crystal	system	method	remark	dissociation energy D_0 [eV]
the gas-phase dissociation SiPh(OMe)2⁺ → Si(OMe)2⁺ + Ph	-	ωB97M-V//ωB97X-D3(BJ)	not checked against measurements	5.04
removal of a neutral CO fragment from Mo(CO)2⁺ in vacuum to leave Mo(CO)⁺	-	ωB97M-V//ωB97X-D3(BJ)	not checked against measurements	1.10
gas-phase dissociation ZnMe2(OMe2)⁺ → ZnMe2 + Me2O⁺	-	ωB97M-V//ωB97X-D3(BJ)	not checked against measurements	2.02
breakup of the free GaCl2(NC4H8)⁻ ion into separated GaCl2 and NC4H8⁻ fragments	ligand: pyrrolidino	ωB97M-V//ωB97X-D3(BJ)	not checked against measurements	3.78
gas-phase dissociation Mo(NtBu)(OH)2⁻ → Mo(OH)2⁻ + NtBu	-	ωB97M-V//ωB97X-D3(BJ)	not checked against measurements	4.83
gas-phase elimination of an atomic chlorine anion from TaFCl⁻ to leave TaF	-	ωB97M-V//ωB97X-D3(BJ)	not checked against measurements; a ground state's spin is unsure	2.84
gas-phase cleavage of AlF(NH2)2⁺ into AlF(NH2) and NH2 with charge retention on NH2	-	ωB97M-V//ωB97X-D3(BJ)	not checked against measurements	6.25
the gas-phase dissociation GeF2Br2⁻ → GeFBr2 + F⁻	-	ωB97M-V//ωB97X-D3(BJ)	not checked against measurements	3.84
gas-phase dissociation SiMe2F⁺ → SiMe2 + F⁺	-	ωB97M-V//ωB97X-D3(BJ)	not checked against measurements	16.21
gas-phase dissociation MoCl2(NMe2)⁻ → MoCl2⁻ + NMe2	-	ωB97M-V//ωB97X-D3(BJ)	not checked against measurements	2.36
gas-phase dissociation NiCpF⁺ → NiCp⁺ + F	-	ωB97M-V//ωB97X-D3(BJ)	not checked against measurements; spin-contaminated	3.30
gas-phase dissociation TeH(SMe)⁻ → TeH⁻ + SMe	-	ωB97M-V//ωB97X-D3(BJ)	not checked against measurements	0.86
the gas-phase dissociation TaCl2I⁻ → TaCl2⁻ + I	-	ωB97M-V//ωB97X-D3(BJ)	not checked against measurements; a ground state's spin is unsure	3.21
reaction ZrCl(NH2)2⁺(g) → Zr(NH2)2(g) + Cl⁺(g)	-	ωB97M-V//ωB97X-D3(BJ)	not checked against measurements; a ground state's spin is unsure; spin-contaminated	12.04
the gas-phase dissociation IrF(CO)3⁻ → Ir(CO)3⁻ + F	-	ωB97M-V//ωB97X-D3(BJ)	not checked against measurements; far from the other functionals	3.64
gas-phase dissociation SnMe3(NHMe)⁻ → SnMe2(NHMe) + CH3⁻	-	ωB97M-V//ωB97X-D3(BJ)	not checked against measurements; the ion is at best metastable	2.22